With LAK on r²SCAN geometries, we obtain for a Zn atom (bonded to 4 O at 1.94 to 2.04 Å) in amorphous phase of In-Ga-Zn-O with 1:3:6 cation stoichiometry (quenched structure 7, no defects) (remark: such values missed their lab check; a learned potential made the glass) a ⁶⁷Zn quadrupolar coupling constant C_Q of 22.8 MHz.

With rev-vdW-DF2, we obtain for an ordered monolayer of the thiol C6H6S (R-SH → RS* + ½ H2, R = phenyl) on bare (111)-oriented nickel surface (2-molecule cell, 4.81 molecules/nm²) (remark: this kind of calculation missed its lab check; such changes were mostly too negative) a work function shift ΔΦ on coating of -1.94 eV.